Calculated properties

In2Ga2AsBi3 (Pmm2) / N12 / density of states within about 0.2 eV of the Fermi level 0.134 states/eV per atom
PdIn2 (I4/mcm, no. 140), +1.6% biaxial strain in the (100) plane, other dimensions held / vdW-DF-cx (remark: doubtful) / density of states within about 0.2 eV of the Fermi level 0.387 states/eV per atom